DFT results

A neutral vacant tantalum site (site 2 of 2) in Ta₂NbV₃N₆ [P-6, #174] (36-atom supercell) was studied in PBEsol+DMFT, where its maximum long-time d-shell magnetic moment in the paramagnetic phase equals 0.172 μ_B and its instantaneous d-shell moment (maximum over sites) equals 1.717 μ_B.
Within PBEsol+DMFT, a neutral vacant aluminum site (12-fold site) in CoAl₃ [P-3m1, #164] (36-atom supercell) is found to have a maximum long-time d-shell magnetic moment in the paramagnetic phase of 0.353 μ_B and an instantaneous d-shell moment (maximum over sites) of 1.396 μ_B.
Ru₃NiAl₆ [Amm2, #38] was studied in PBEsol+DMFT, where its maximum long-time d-shell magnetic moment in the paramagnetic phase equals 0.117 μ_B and its instantaneous d-shell moment (maximum over sites) equals 1.369 μ_B.
Fe₁₁Si₅ [Pm-3m, #221] was studied in PBEsol+DMFT, where its maximum long-time d-shell magnetic moment in the paramagnetic phase equals 2.371 μ_B and its instantaneous d-shell moment (maximum over sites) equals 2.627 μ_B.
Mo₃VTe₈ [P-6m2, #187] was studied in PBEsol+DMFT, where its maximum long-time d-shell magnetic moment in the paramagnetic phase equals 0.782 μ_B and its instantaneous d-shell moment (maximum over sites) equals 2.008 μ_B.
Within PBEsol+DMFT, CoAsS [P2₁3, #198] is found to have a maximum long-time d-shell magnetic moment in the paramagnetic phase of 0.058 μ_B and an instantaneous d-shell moment (maximum over sites) of 1.322 μ_B.
a (010)-oriented BiMnSe₃ surface [P2₁/m, #11] (12.7 Å slab) was studied in PBEsol+DMFT, where its maximum long-time d-shell magnetic moment in the paramagnetic phase equals 3.548 μ_B and its instantaneous d-shell moment (maximum over sites) equals 3.729 μ_B.
Within PBEsol+DMFT, a neutral vacant titanium site in HfWTi₂O₈ [Cmmm, #65] (24-atom supercell) is found to have a maximum long-time d-shell magnetic moment in the paramagnetic phase of 0.000 μ_B and an instantaneous d-shell moment (maximum over sites) of 1.192 μ_B.
Within PBEsol+DMFT, the (100) surface of WCo3 [Pmmn] (8.1 Å film) is found to have a maximum long-time d-shell magnetic moment in the paramagnetic phase of 0.577 μ_B, an instantaneous d-shell moment (maximum over sites) of 1.545 μ_B and a quasiparticle mass enhancement of 1.764.
cubic FeHfF₆ was studied in PBEsol+DMFT, where its maximum long-time d-shell magnetic moment in the paramagnetic phase equals 3.916 μ_B and its instantaneous d-shell moment (maximum over sites) equals 3.927 μ_B.
Within PBEsol+DMFT, Hf substituting for Ti (site 3 of 3) in Ti5CrN6 [C2/m] (1 in 15) (remark: not the ground state) is found to have a maximum long-time d-shell magnetic moment in the paramagnetic phase of 1.493 μ_B and an instantaneous d-shell moment (maximum over sites) of 2.216 μ_B.
Within PBEsol+DMFT, an oxygen-on-nitrogen substitution (next to 1 Hf and 5 Ti) in HfZr₂Ti₅N₄ [Pmm2, #25] (on 1 of 12 sublattice sites) is found to have a maximum long-time d-shell magnetic moment in the paramagnetic phase of 0.131 μ_B and an instantaneous d-shell moment (maximum over sites) of 1.569 μ_B.
A gallium-on-indium substitution in Pd₆InSb [P-6m2, #187] (on 1 of 6 sublattice sites) was studied in PBEsol+DMFT, where its maximum long-time d-shell magnetic moment in the paramagnetic phase equals 0.023 μ_B and its instantaneous d-shell moment (maximum over sites) equals 0.689 μ_B.
A manganese-on-titanium substitution in alpha-TiCr₂ (on 1 of 8 sublattice sites) was studied in PBEsol+DMFT, where its maximum long-time d-shell magnetic moment in the paramagnetic phase equals 2.040 μ_B and its instantaneous d-shell moment (maximum over sites) equals 2.855 μ_B.
Within PBEsol+DMFT, a (110) thin film of Y₂RuCo (approximately 7 Å thick, with Pt on the outermost Co sites) is found to have a maximum long-time d-shell magnetic moment in the paramagnetic phase of 0.885 μ_B, an instantaneous d-shell moment (maximum over sites) of 1.581 μ_B and a quasiparticle mass enhancement of 1.570.
Within PBEsol+DMFT, Co4NiIn5 [P4/mmm] is found to have a maximum long-time d-shell magnetic moment in the paramagnetic phase of 0.420 μ_B, an instantaneous d-shell moment (maximum over sites) of 1.410 μ_B and a quasiparticle mass enhancement of 1.775.
A neutral Pd vacancy in Ba2YPdO6 [Fm-3m] (40-atom cell) was studied in PBEsol+DMFT, where its maximum long-time d-shell magnetic moment in the paramagnetic phase equals 0.257 μ_B and its instantaneous d-shell moment (maximum over sites) equals 1.225 μ_B.
VSbRh₆ [P4/mmm, #123] was studied in PBEsol+DMFT, where its maximum long-time d-shell magnetic moment in the paramagnetic phase equals 0.153 μ_B, its instantaneous d-shell moment (maximum over sites) equals 1.843 μ_B and its quasiparticle mass enhancement equals 1.177.
CoCuAu₂In₂ [C2/m, #12] was studied in PBEsol+DMFT, where its maximum long-time d-shell magnetic moment in the paramagnetic phase equals 0.290 μ_B, its instantaneous d-shell moment (maximum over sites) equals 1.449 μ_B and its quasiparticle mass enhancement equals 1.364.
A neutral Li interstitial in H2MnAsO5 [C2/c] (36-atom cell) was studied in PBEsol+DMFT (remark: not the ground state), where its maximum long-time d-shell magnetic moment in the paramagnetic phase equals 4.755 μ_B and its instantaneous d-shell moment (maximum over sites) equals 4.779 μ_B.
Within PBEsol+DMFT, a manganese-on-hafnium substitution in rock-salt HfN [Fm-3m, #225] (dopant: Mn, 12.5%) is found to have a maximum long-time d-shell magnetic moment in the paramagnetic phase of 4.559 μ_B and an instantaneous d-shell moment (maximum over sites) of 4.611 μ_B.
a (100)-oriented SrCrNiP₂ surface [I-4m2, #119] (11.4 Å slab) was studied in PBEsol+DMFT, where its maximum long-time d-shell magnetic moment in the paramagnetic phase equals 3.290 μ_B and its instantaneous d-shell moment (maximum over sites) equals 3.541 μ_B.
Within PBEsol+DMFT, Mn₆B₂Si [Immm, #71] is found to have a maximum long-time d-shell magnetic moment in the paramagnetic phase of 0.663 μ_B and an instantaneous d-shell moment (maximum over sites) of 2.054 μ_B.
A lead-on-aluminum substitution in CrAlF₆ [R-3, #148] (on 1 of 4 sublattice sites) was studied in PBEsol+DMFT, where its maximum long-time d-shell magnetic moment in the paramagnetic phase equals 2.943 μ_B and its instantaneous d-shell moment (maximum over sites) equals 3.030 μ_B.
Within PBEsol+DMFT, Ti₃MnPt₁₂ [P4/mmm, #123] is found to have a maximum long-time d-shell magnetic moment in the paramagnetic phase of 4.084 μ_B and an instantaneous d-shell moment (maximum over sites) of 4.166 μ_B.
Within PBEsol+DMFT, a (11-20)-oriented NaCrSe₂ surface [R3m, #160] (9.3 Å slab) is found to have a maximum long-time d-shell magnetic moment in the paramagnetic phase of 3.280 μ_B and an instantaneous d-shell moment (maximum over sites) of 3.491 μ_B.
a (11-20)-oriented Co₂Ni₇ surface [P-31m, #162] (4.2 Å slab) was studied in PBEsol+DMFT, where its maximum long-time d-shell magnetic moment in the paramagnetic phase equals 1.366 μ_B, its instantaneous d-shell moment (maximum over sites) equals 1.786 μ_B and its quasiparticle mass enhancement equals 3.457.
NdNi₂P₂ [I4/mmm, #139] was studied in PBEsol+DMFT, where its maximum long-time d-shell magnetic moment in the paramagnetic phase equals 0.043 μ_B and its instantaneous d-shell moment (maximum over sites) equals 0.972 μ_B.
CaLaCo4 [F-43m] was studied in PBEsol+DMFT, where its maximum long-time d-shell magnetic moment in the paramagnetic phase equals 0.649 μ_B and its instantaneous d-shell moment (maximum over sites) equals 1.543 μ_B.
a (110)-oriented VW₂Cr₃ surface [P4/mmm, #123] (8.4 Å slab) was studied in PBEsol+DMFT, where its maximum long-time d-shell magnetic moment in the paramagnetic phase equals 0.460 μ_B, its instantaneous d-shell moment (maximum over sites) equals 2.111 μ_B and its quasiparticle mass enhancement equals 1.291.
A neutral sulfur antisite on the selenium site (next to 3 Mo) in NbMo₃S₄Se₄ [P-6m2, #187] (36-atom supercell) was studied in PBEsol+DMFT, where its maximum long-time d-shell magnetic moment in the paramagnetic phase equals 0.222 μ_B and its instantaneous d-shell moment (maximum over sites) equals 1.747 μ_B.
Within PBEsol+DMFT, Sc₃CoAu₂ [P4/mmm, #123] is found to have a maximum long-time d-shell magnetic moment in the paramagnetic phase of 0.379 μ_B and an instantaneous d-shell moment (maximum over sites) of 1.471 μ_B.